Simulation summary

| formula | space group | theory | modulus of rigidity [GPa] | tensile modulus [GPa] |
|---|---|---|---|---|
| Li2PO2N | Cmc21 | r2SCAN meta-GGA | 64 | 156 |
| Ta2SbO6F3 | P-3c1, No. 165 | r2SCAN meta-GGA | 61 | 120 |
| kieserite-type MgSeO4·H2O | - | DFT (PBEsol) | 29 | 73 |
| Cu2MgSn3S8 | R-3m, No. 166 | r²SCAN+rVV10 | 38 | 98 |
| trihafnium tetranitride | P6_3/m, No. 176 | r2SCAN meta-GGA | 58 | 159 |
| NiAs2O4 | P4_2/mbc, No. 135 | r²SCAN+U | 31 | 81 |
| Na4Mn11O24 | C2/m, No. 12 | r²SCAN+U | 35 | 90 |
| V(NH3)O2F | Pc, No. 7 | r²SCAN+D4 | 25 | 60 |
| Be2W3P4N12 | Cmcm, No. 63 | r²SCAN+rVV10 | 93 | 226 |
| RbTaNb12O33 | Pmmm, No. 47 | r2SCAN meta-GGA | 37 | 94 |
| La2ScTiGe2 | Immm, No. 71 | r2SCAN meta-GGA | 39 | 99 |
| K2HfO3 | Cmcm, No. 63 | r2SCAN meta-GGA | 20.6 | 54.9 |
| AgScHfO4 | Pmc2_1, No. 26 | r2SCAN meta-GGA | 54 | 145 |
| Ca3WO6 | R3 | r2SCAN meta-GGA | 58 | 150 |
| Sc2Fe3Co | R-3m, No. 166 | r2SCAN meta-GGA | 76 | 190 |
| CsCl-type PdIn | - | r2SCAN meta-GGA | 35 | 97 |